Simulation summary

[r2SCAN+rVV10 with HSE06 band edges] Ca2Se4Si (space group Pnma), phosphorus incorporated on the silicon sublattice: transition level above valence band (+1/0) = 1.96 eV, transition level below conduction band (+1/0) = 1.49 eV, transition level above valence band (0/-1) = 2.26 eV, transition level below conduction band (0/-1) = 1.20 eV